B/P co-doped amorphous silica (3 B and 2 P per 14 Si, Si28B6P4O75 supercell), reaction Si-O + H2 → Si-H + H-O of one molecule with one Si-O bond, representative scissile bond of 1.61 Å, attacked Si center 4-fold coordinated by O, departing O 2-fold by Si with a bond angle of 137° / r2SCAN+rVV10 (remark: this method missed its lab check on reaction energies; the glass is a bond-switching model) / Δ_rG at 25 °C and gas partial pressures of 1 bar each: 1.92 eV / Δ_rG at 400 °C and gas partial pressures of 1 bar each: 2.36 eV / Δ_rG at 900 °C and gas partial pressures of 1 bar each: 2.94 eV
gaseous W(CO)5(N2), name: pentacarbonyl(dinitrogen)tungsten / ωB97M-V//ωB97X-D3(BJ) / W 5d character of the orbital vacated on vertical ionization: 63 % / O 2p character of the orbital vacated on vertical ionization: 18 % / C 2p character of the orbital vacated on vertical ionization: 12 % / N 2p character of the orbital vacated on vertical ionization: 5 % / RMS radius of the orbital vacated by vertical ionization: 2.0 angstrom
Al(CH3)3 adsorbed on Ru(0001) precovered with 13.8 Al per nm², 1.02 nm² cell / rev-vdW-DF2 (remark: this method missed its lab check on clean surfaces; an adsorbed state may be short-lived; it binds differently on the clean surface) / change in adsorption energy relative to the clean surface (positive = weaker binding): 1.30 eV
amorphous InGaZnO4 (cooled at 270 K/ps), O atom (bonded to 2 Ga and 1 Zn; to 1 In, 2 Ga and 1 Zn without the defect; 3.44 Å from the defect) at interstitial H (charge -1; as a hydroxyl; nearest metals Ga at 2.5 Å, Zn at 2.6 Å, Zn at 2.7 Å, In at 2.7 Å and Zn at 2.8 Å) / HSE06 on r2SCAN geometries (remark: such values missed their lab check; a learned potential made the glass; it may ionize in a larger cell; metals trap two of the electrons, and in HSE06 such forms are almost never as stable as charge +1; includes a lasting rearrangement of the glass) / oxygen-17 quadrupolar coupling C_Q: 3.47 MHz
normal-density SiO2 continuous random network generated by bond switching, reaction Si-O + NH3 → Si-NH2 + H-O of one molecule with one Si-O bond, attack on Si bonded to 4 O, cleaving one 1.64 Å bond to O that bridges 2 Si at 143°, site chosen for low product energy / PBE0-D3(BJ) on r2SCAN+rVV10 geometries (remark: the glass is a bond-switching model) / theoretical E_LUMO − E_HOMO at Γ for the starting cell without the molecule: 8.31 eV / theoretical Γ-point band gap of the supercell in the pre-reaction complex: 6.39 eV / theoretical E_g(Γ) at the transition state: 6.92 eV / theoretical zone-center band gap of the reacted supercell: 7.41 eV
2×1-reconstructed Si(001) with a single atomic layer of Ge at the surface, otherwise H-saturated, reaction SiHCl* → Si* + HCl(g) (elimination from an adsorbed fragment; the group's Cl leaves with one of its own H atoms) bridging neighbouring atoms of two dimers in one row (Ge and Ge), 2.36 nm² supercell / transition-state theory on HSE06-D3(BJ)//r2SCAN+rVV10 (remark: not checked against measurements) / base-10 logarithm of the barrier-crossing rate constant in s⁻¹ at 400 °C: -6.6 / base-10 logarithm of the barrier-crossing rate constant in s⁻¹ at 600 °C: -1.8 / base-10 logarithm of the barrier-crossing rate constant in s⁻¹ at 800 °C: 1.1 / base-10 logarithm of the barrier-crossing rate constant in s⁻¹ at 1000 °C: 3.2
the fcc Ir(111) / 12.1 F atoms per nm² / fcc Ir(111) junction, listed from the bottom up, close-packed rows parallel, the two leads twinned / PBEsol (remark: the same calculation in r2SCAN missed its lab check; an idealized interface) / W_sep at the weakest cut: 1.34 J m⁻²
the aqueous equilibrium [Al(C2H6O7P2)(H2O)5]⁺ ⇌ [Al(C2H5O7P2)(H2O)4] + H2O + H⁺, ligand, in any protonation state: 1-hydroxyethane-1,1-diphosphonate / ωB97M-V/SMD//B3LYP-D4 with 12 explicit outer waters (remark: this method missed its lab check; the method's mean absolute error on like measurements is 1.6 log units) / pKa value at 25 °C: 1.1 / standard Gibbs energy of reaction (Δ_rG°) at 25 °C: 6.4 kJ/mol